DFT results

## monoclinic ordered Al0.5Ga0.5In3N3As (Cm, no. 8)
r2SCAN+rVV10 results
near-Fermi-level density of states (DOS, window half-width ≈ 0.4 eV): 0.077 states/eV per atom
alloy formation enthalpy from the Pm parent compounds AlIn3N3As and GaIn3N3As: -0.475 meV per atom